{"compound": "Cs2K2OsO4", "space_group": "C2/m", "method": "r2SCAN meta-GGA", "largest local spin moment inside an integration sphere [μ_B]": 0.81}
{"compound": "K2OsBr4Cl2", "space_group": "C2/m", "method": "r2SCAN+rVV10", "largest local spin moment inside an integration sphere [μ_B]": 1.17}
{"compound": "HfFeSb", "space_group": "P-62m", "method": "r2SCAN meta-GGA", "largest local spin moment inside an integration sphere [μ_B]": 2.40}
{"compound": "Mn3FeN3", "space_group": "P6_3/mmc", "method": "r2SCAN meta-GGA", "largest local spin moment inside an integration sphere [μ_B]": 3.16}
{"compound": "Mn2GeC", "space_group": "P63/mmc", "method": "r2SCAN meta-GGA", "largest local spin moment inside an integration sphere [μ_B]": 2.10, "min E(other magnetic orders) − min E(altermagnetic orders) [meV per magnetic atom]": -75}
{"compound": "NiTiMoO6", "space_group": "P42nm", "method": "r2SCAN+U", "largest local spin moment inside an integration sphere [μ_B]": 1.68, "min E(other magnetic orders) − min E(altermagnetic orders) [meV per magnetic atom]": -5.0}
{"compound": "RaFe2(P2O7)2", "space_group": "P-1", "method": "r2SCAN+U", "largest local spin moment inside an integration sphere [μ_B]": 4.06}
{"compound": "Sr2CeTcO6", "space_group": "P2_1/c", "method": "r2SCAN meta-GGA", "largest local spin moment inside an integration sphere [μ_B]": 1.66, "splitting between spin-up and spin-down bands averaged over the top 1 eV of filled states [eV]": 0.006, "mean spin-splitting energy over the first 1 eV of the unoccupied bands [eV]": 0.007, "min E(other magnetic orders) − min E(altermagnetic orders) [meV per magnetic atom]": 0.8}
{"compound": "SrFe2I8", "space_group": "C2/m", "method": "r2SCAN+U+rVV10", "largest local spin moment inside an integration sphere [μ_B]": 3.81}
{"compound": "Tl2VBr5Cl", "space_group": "I4mm", "method": "r2SCAN+U+rVV10", "largest local spin moment inside an integration sphere [μ_B]": 1.00}
{"compound": "MnPt3Al2", "space_group": "Imma", "method": "r2SCAN meta-GGA", "largest local spin moment inside an integration sphere [μ_B]": 4.05}
{"compound": "MnSeO3", "space_group": "Pnma", "method": "r2SCAN+U", "largest local spin moment inside an integration sphere [μ_B]": 4.27, "splitting between spin-up and spin-down bands averaged over the top 1 eV of filled states [eV]": 0.011, "mean spin-splitting energy over the first 1 eV of the unoccupied bands [eV]": 0.036, "min E(other magnetic orders) − min E(altermagnetic orders) [meV per magnetic atom]": 2.6, "measured": "ordered moment 4.64 μB (perovskite, for Mn, 2.6 K, neutron powder diffraction)"}
{"compound": "Mn3Cr2O8", "space_group": "C2/m", "method": "r2SCAN+U", "largest local spin moment inside an integration sphere [μ_B]": 3.27}
{"compound": "RbFe(CO3)2", "space_group": "R-3", "method": "r2SCAN+U", "largest local spin moment inside an integration sphere [μ_B]": 4.06}
{"compound": "CrCo6Ga5", "space_group": "Cmmm", "method": "r2SCAN meta-GGA", "largest local spin moment inside an integration sphere [μ_B]": 2.28}
{"compound": "FeRh6Ga", "space_group": "C2/m", "method": "r2SCAN meta-GGA", "largest local spin moment inside an integration sphere [μ_B]": 3.36}